Simulation summary

| formula | symmetry | case | theory | remark | result |
|---|---|---|---|---|---|
| HF adsorbed at the Si-terminated (011) face of MnP-structured RhSi, with axes b < a < c | - | - | detailed balance with unit sticking on rev-vdW-DF2 | this method missed its lab check on binding energies | log10 k_des (s⁻¹) at 200 °C 10.9; log10 k_des (s⁻¹) at 300 °C 11.3; log10 k_des (s⁻¹) at 400 °C 11.6 |
| wurtzite Al0.67Sc0.33N with B on 16.7% of the cation sites | - | (0001) film at -1% biaxial strain, one quasi-random Al24Sc16B8N48 cell | DFT-r2SCAN | the same calculation in r2SCAN+rVV10 missed its lab check | ion-clamped dielectric constant perpendicular to c 5.27; ε∞ (E ∥ c) 5.35 |
| the reaction SiHI2* → SiHI* + I* on Si-terminated hexagonal MoSi2(10-11) | - | - | harmonic transition-state theory on r²SCAN+rVV10//rev-vdW-DF2 | the same calculation in rev-vdW-DF2 missed its lab check on barriers; the surface itself rearranges; an adsorbate has partly split | decadic logarithm of the forward rate coefficient in s⁻¹ at 200 °C 10.7; decadic logarithm of the forward rate coefficient in s⁻¹ at 300 °C 11.0; decadic logarithm of the forward rate coefficient in s⁻¹ at 400 °C 11.3 |
| free-standing (101) slab of tetragonal (P42/nmc) HfO2 with 5 cation layers | - | orientation given for a 3.6 × 3.6 × 5.2 Å bulk cell, 1 × 2 nitrogen atoms replacing 1 × 3 oxygen atoms per 45 Å² cell on each face | PBEsol on r²SCAN+rVV10 geometries | not checked against measurements | energy of the parent bulk crystal relative to the bulk monoclinic (P21/c) phase 134.8 meV per cation |
| bixbyite In2O3 | #206 | Cu_In, In site type: 6 × O at mean 2.19 Å, spin polarization 2 μB at q = 0 and 1 μB at q = -1, metastable minimum used for q = 0 | HISS | this method missed its lab check | (−1/0) acceptor level above the valence band 1.43 eV; (−1/0) acceptor level below the conduction band 2.11 eV |
| non-crystalline In–Ga–Zn oxide with [In]:[Ga]:[Zn] = 3:1:2 | - | O atom (bonded to 2 In and 1 Ga; 2.81 Å from the defect) at an O vacancy (charge 0; the missing O was bonded to 4 In; nearest metals In at 1.7 Å, In at 2.1 Å, In at 2.2 Å, In at 2.4 Å and Ga at 3.4 Å) | DFT-r2SCAN | not checked against measurements; a learned potential made the glass; includes a lasting rearrangement of the glass; with the core hole its sign may differ | O 1s XPS binding energy shift (initial-state approximation) referenced to the mean of all O sites in the defect-free film 0.44 eV; initial-state ΔBE(O 1s) vs. the same atom without the defect -0.01 eV |
| adatom of O on free-standing monolayer WSe2 (2H) under 2% biaxial compression | - | - | r²SCAN+rVV10 | the same atoms are lower as another defect; not checked against measurements | binding energy of the free neutral atom to the sheet (positive if bound) 2.35 eV |
| gaseous Ni(PF3)4 | - | 10 Pa in 100 Pa of N2 | unimolecular rate theory on ωB97M-V//PBE0-D3(BJ) | this method missed its lab check on main-group rates | log10 of an upper bound on the total one-step unimolecular decomposition rate in s⁻¹ at 100 °C 1.0; log10 of an upper bound on the total one-step unimolecular decomposition rate in s⁻¹ at 200 °C 5.1; log10 of an upper bound on the total one-step unimolecular decomposition rate in s⁻¹ at 300 °C 6.4; log10 of an upper bound on the total one-step unimolecular decomposition rate in s⁻¹ at 400 °C 6.7; conservative (lower-bound) decomposition temperature, total one-step unimolecular rate of 0.01 s⁻¹ 50 °C |
| the reaction CF3C(O)2CHC(CF3)O* → CHC(CF3)O* + CF3C(O)O* on Ru(0001) | - | - | rev-vdW-DF2 | this method missed its lab check | reaction barrier measured from the adsorbed reactant 0.52 eV |
| the gas-phase reaction Mo(MeCp)(CO)2(NO) + Si(OH)(NH2)3 → Mo(OSi(NH2)3)(CO)2(NO) + MeCpH | - | second reactant: a molecular model of a silanol on nitride; surface modeled: silicon nitride; MeCpH: 1-methylcyclopentadiene | transition-state theory with Eckart tunneling on PBE0-D3(BJ)//ωB97X-D3(BJ) | not checked against measurements; another of the model's groups binds in the highest saddle, which may lie too low; part of the path wasn't followed, so the barrier may be higher | log10(k_∞/cm³ molecule⁻¹ s⁻¹) at 100 °C -25.2; log10(k_∞/cm³ molecule⁻¹ s⁻¹) at 200 °C -23.5; log10(k_∞/cm³ molecule⁻¹ s⁻¹) at 300 °C -22.4; log10(k_∞/cm³ molecule⁻¹ s⁻¹) at 400 °C -21.6 |
| adsorbate-free Si(001)-(2x1) | - | band of the symmetric Si-Cl stretch of Cl bonded to Si (mixed with the skeletal bend at SiH bonded to C and two Cl; one mode per cell) at the reacting site after the step SiH2Cl2(g) → SiHCl2* + H* (at the two atoms of one dimer (bare Si and bare C)), computational cell 2.4 nm² in area | DFT-PBEsol | not checked against measurements; the product may have lower forms | out-of-plane IR intensity per cell 14 km/mol |
| low-density a-InGaZnO4 (ρ = 5.53 g/cm³) | - | O atom (neighbours Zn at 1.96 Å (which has 4 O), In at 2.10 Å (4 O), In at 2.28 Å (5 O), In at 2.33 Å (5 O); 2.72 Å from the defect) at an O vacancy (charge +1; the missing O was bonded to 4 In; nearest metals In at 2.2 Å, In at 2.3 Å, In at 2.5 Å, In at 2.5 Å and Ga at 3.5 Å) | DFT-r2SCAN | not checked against measurements; a learned potential made the glass; this form is never the stable one in HSE06 | one-third of the trace of the ¹⁷O hyperfine tensor -57.5 MHz; smallest-magnitude principal value of the ¹⁷O hyperfine tensor -47.9 MHz; ¹⁷O HFC tensor principal value of intermediate magnitude -48.2 MHz; largest-magnitude principal component of the oxygen-17 hyperfine interaction -76.3 MHz |